Zr diffusion along the coincidence interface of Cu(111) with Al-terminated α-Al$_2$O$_3$(0001), periodic interface cell with 13:4 surface cells, 13.9° between the lattices, Al$_2$O$_3$ strain -4.2% × -4.2% by DFT-PBEsol (remark: the same calculation in r2SCAN missed its lab check; an idealized interface; the cell's two interfaces act on each other across the thin layer) => migration barrier of the pair of substitutional Zr and a vacancy on Cu sites (along [-101]) 2.96 eV, migration barrier of the pair of substitutional Zr and a vacancy on Cu sites (along [1-21]) 2.96 eV